| Formula | Case | Functional | Remark | Result |
|---|---|---|---|---|
| amorphous In-Ga mixed oxide with a molar In-to-Ga ratio of 3:1 | O atom (bonded to 2 In and 1 Ga at 1.85 to 2.11 Å), non-defective cell, melt-quench realization 8 | LAK on r²SCAN geometries | such values missed their lab check; a learned potential made the glass | electric quadrupole coupling constant C_Q of the O-17 nucleus 5.34 MHz |
| amorphous In-Ga mixed oxide with a molar In-to-Ga ratio of 1:2 | O atom (bonded to 1 In and 2 Ga at 1.87 to 2.16 Å), non-defective cell, melt-quench realization 8 | LAK on r²SCAN geometries | such values missed their lab check; a learned potential made the glass | electric quadrupole coupling constant C_Q of the O-17 nucleus 4.46 MHz |
| amorphous Ga-Zn mixed oxide with a molar Ga-to-Zn ratio of 5:1 | O atom (bonded to 3 Ga; 3.71 Å from the defect) at an O vacancy holding one H (charge +1; as H on metal; the missing O was bonded to 3 Ga; nearest metals Ga at 1.8 Å, Ga at 2.1 Å, Ga at 2.9 Å, Ga at 3.1 Å and Ga at 3.7 Å) | r²SCAN | such values missed their lab check; a learned potential made the glass; includes a lasting rearrangement of the glass | electric quadrupole coupling constant C_Q of the O-17 nucleus 6.40 MHz; EFG tensor asymmetry 0.36 |
| amorphous In-Zn mixed oxide with a molar In-to-Zn ratio of 5:1 | O atom (bonded to 2 In and 1 Zn at 1.89 to 2.12 Å), non-defective cell, melt-quench realization 4 | r²SCAN with semicore states | such values missed their lab check; a learned potential made the glass | electric quadrupole coupling constant C_Q of the O-17 nucleus 6.37 MHz |